First-principles data

[HISS] 4H-SiC, F_C defect, C site with quasi-cubic stacking, spin magnetic moments of 1 μB in the 0 charge state and 0 μB in the -1 charge state, with the -1 state in a metastable atomic configuration (remark: such values missed their lab check): 0 K emission peak width (FWHM) for capture of a VBM hole by the -1 charge state = 0.50 eV
[HSE06] monoclinic HfO₂ (#14), Br_O defect, 3-fold Hf-coordinated O site, mean distance 2.08 Å, total magnetic moment 1 μB for q = 0 and 0 μB for q = -1 (remark: the host also self-traps holes; such values missed their lab check): 0 K emission peak width (FWHM) for capture of a VBM hole by the -1 charge state = 0.46 eV
[HSE06] beta-Si₃N₄, Mn_Si defect, M_tot = 2 μ_B at q = +1, M_tot = 3 μ_B at q = 0 (remark: such values missed their lab check): photoluminescence linewidth at 0 K for recombination of a conduction-band electron with the defect in charge state +1 = 0.63 eV